Compound; Symmetry; Case; Method; Remark; Result
Mo3Al; No. 223; native Mo interstitial; DFT (r2SCAN); -; "relaxation volume in a 216-site supercell 26.6 Å^3; nearest defect atom–Al distance 2.33 Å"
4H-silicon carbide; -; Os atom occupying a Si lattice site, in its lowest form at each charge; DD-r2SCAN; not checked against measurements; "charge-state -1 relaxation volume, Fermi level pinned to the valence band edge 7.0 Å^3; trace of the relaxation volume tensor for q = -1, E_F at the CBM 6.5 Å^3; biaxial strain coefficient of the formation energy ((001) plane, tensile strain positive) in charge state -1, Fermi energy at the valence-band maximum -113 meV/%; slope of defect formation energy vs. tensile strain, uniaxial stress along [100], charge -1, Fermi level at the valence band edge -45 meV/%"
tungsten; No. 229; substitutional In dopant; DFT (r2SCAN); -; "relaxation volume in a 216-site supercell 3.5 Å^3; nearest defect atom–W distance 2.81 Å; Q_Bader(In), defect atom 0.11 e"
wurtzite gallium nitride; No. 186; Se atom occupying a N lattice site, in its lowest form at each charge; hybrid DFT (HSE06); not checked against measurements; "charge-state +1 relaxation volume, Fermi level pinned to the valence band edge 16.5 Å^3; trace of the relaxation volume tensor for q = +1, E_F at the CBM 22.6 Å^3; biaxial strain coefficient of the formation energy ((001) plane, tensile strain positive) in charge state +1, Fermi energy at the valence-band maximum -329 meV/%; slope of defect formation energy vs. tensile strain, uniaxial stress along [100], charge +1, Fermi level at the valence band edge -112 meV/%"
MnP-type nickel monosilicide; No. 62; vacancy-P pair (V(Si)–P(Si)), in the lowest form on its migration path; DFT (r2SCAN); "a rival form or path lies close; not checked against measurements"; relaxation volume ΔV_rel -4.7 Å^3
C-type yttrium oxide; -; vacancy-F pair (V(O)–F(O)), in the lowest form on its migration path; DFT (r2SCAN); "a rival form or path lies close; not checked against measurements"; "charge-state +1 relaxation volume, Fermi level pinned to the valence band edge 2.7 Å^3; trace of the relaxation volume tensor for q = +1, E_F at the CBM 7.1 Å^3"
vanadium; No. 229; interstitial N atom, most stable site, N next to 6 V; DFT (r2SCAN); "run without spin, though r2SCAN would give the crystal moments; rough, from a coarse k-mesh"; relaxation volume ΔV_rel 6.0 Å^3
c-boron nitride; -; C atom occupying a B lattice site, in its lowest form at each charge; DFT (r2SCAN); not checked against measurements; "charge-state -1 relaxation volume, Fermi level pinned to the valence band edge 3.6 Å^3; trace of the relaxation volume tensor for q = -1, E_F at the CBM 3.1 Å^3; lowest (most negative or least positive) strain derivative of the formation energy among defect orientations, (001) biaxial tension, charge state -1, Fermi level at the valence band maximum -169 meV/%; max. slope of formation energy vs. (001) biaxial tensile strain across orientational variants of the defect, q = -1, E_F = VBM -77 meV/%; dE_f/dε for uniaxial stress ∥ [110] (ε > 0 in tension, q = -1, E_F = E_VBM, min. over orientations) -131 meV/%; max ∂E_form/∂ε for [110] uniaxial stress, tension positive, maximum taken over orientations, charge state q = -1, ε_F = VBM 33 meV/%"
molybdenum disilicide; No. 139; Ti atom occupying a Si lattice site; DFT (r2SCAN); -; "relaxation volume in a 225-site supercell 5.5 Å^3; nearest defect atom–Si distance 2.61 Å; Q_Bader(Ti), defect atom 1.33 e"
cubic diamond (carbon); -; substitutional Ge dopant, in its lowest form at each charge; hybrid DFT (HSE06); -; "relaxation volume ΔV_rel of the 0 charge state 10.8 Å^3; slope of the defect formation energy versus biaxial strain in the (001) plane (tensile positive) for charge state 0 -560 meV/%; dE_f/dε (uniaxial stress ∥ [110], tensile ε > 0, q = 0) -277 meV/%"
bixbyite indium oxide; No. 206; vanadium atom occupying an In lattice site, in its lowest form at each charge; DD-r2SCAN; not checked against measurements; "charge-state +1 relaxation volume, Fermi level pinned to the valence band edge -8.5 Å^3; trace of the relaxation volume tensor for q = +1, E_F at the CBM -2.8 Å^3"
Ni3Si; Pm-3m; C trapped at a vacancy of Si, C next to 4 Ni; DFT (r2SCAN); rough, from a coarse k-mesh; relaxation volume ΔV_rel 0.8 Å^3